Calculated properties

Formula  Case  Theory  Remark  Result
O-decorated V_N near the interface between Al2O3 and Al0.25Ga0.75N(0001)  1.5 Å into the Al0.25Ga0.75N from interface 1, the Ga face, (0001), of Al0.25Ga0.75N against Al2O3  DFT-HSE06  one site in one model; a metastable level; this method missed its lab check  0/-1 trap level above the Al0.25Ga0.75N valence band edge 3.55 eV
a Ga vacancy near the interface of Si3N4 on the polar faces of Al0.25Ga0.75N  3.9 Å into the Al0.25Ga0.75N from interface 2, the N face, (000-1), of Al0.25Ga0.75N against Si3N4, at a site bonded to 4 N  DFT-HSE06  one site in one model; the defect moves or rebonds away from this site; not converged with the cell's size; this method missed its lab check  -2/-3 trap level above the Al0.25Ga0.75N valence band edge 2.61 eV; depth of the (-2/-3) level below the Al0.25Ga0.75N conduction band minimum 1.11 eV; -2/-3 CTL referenced to the VBM of amorphous Si3N4 2.18 eV; E_C − E_t (-2/-3, a-Si3N4) 2.27 eV